First-principles data

crystal	symmetry	method	N(E) within ~0.2 eV of EF [states/eV per atom]	mean carrier speed at the Fermi energy [10⁵ m/s]
1T-TaS2	P-3m1	rVV10	0.522	5.119